When Mg2ZnO3 (P-3m1) (-1% uniaxial strain along [0001]) is calculated with GLLB-SC, the calculated band gap is 5.70 eV.

We ran vdW-DF on a two-dimensional structure of Ge2S5Sb2 and found that its calculated band gap is 0.78 eV.